Calculations on the initial uptake of bis(cyclopentadienyl)nickel with no inhibitor on Si(100)-(2×1), with one H on each dimer atom versus amorphous SiO2 with 4.1 OH per nm² (precursor at 10 Pa) with transition-state theory on rev-vdW-DF2//r²SCAN+rVV10 (no better than guessing on published processes) (remark: this method missed its lab check on sticking probabilities; first steps on ideal surfaces, not a film's selectivity; one patch of a glass that a learned potential made; the slab has a lower form; this approach missed its lab check on selectivity) yield a log₁₀[r_uptake(H-terminated Si)/r_uptake(SiO2)] at 150 °C of -1.8, a log₁₀[r_uptake(H-terminated Si)/r_uptake(SiO2)] at 250 °C of -1.6 and a log₁₀[r_uptake(H-terminated Si)/r_uptake(SiO2)] at 350 °C of -1.5.